{"compound": "unsupported (111) nanosheet comprising 5 cationic layers of orthorhombic Pca21-Hf0.5Zr0.5O2", "system": "polar axis c, Hf and Zr in alternate planes, 1×2 cell, with 3 × (OH⁻ added on the positive face and H⁺ added on the negative face) per 91 Å² cell", "method": "r2SCAN on r2SCAN+rVV10 geometries", "remark": "not checked against measurements; sensitive to the arrangement of H", "vacuum level offset ΔE_vac (positive polar face minus negative polar face) [eV]": 0.79}
{"compound": "unsupported (001) nanosheet comprising 6 cationic layers of orthorhombic Pca21-HfO2", "system": "polar axis c, with 2 × (O replaced by NH) on each face per 26 Å² cell, faces named by its polarization as cut", "method": "PBEsol on r2SCAN+rVV10 geometries", "remark": "not checked against measurements; the film left that phase as it relaxed, and what it became depends on the search; sensitive to the arrangement of H", "vacuum level offset ΔE_vac (positive polar face minus negative polar face) [eV]": 0.00}
{"compound": "unsupported (011) nanosheet comprising 8 cationic layers of orthorhombic Pca21-ZrO2", "system": "polar axis c, with 1 × (OH⁻ added on the positive face and H⁺ added on the negative face) per 38 Å² cell", "method": "LDA on r2SCAN+rVV10 geometries", "remark": "not checked against measurements; sensitive to the arrangement of H", "vacuum level offset ΔE_vac (positive polar face minus negative polar face) [eV]": 0.96}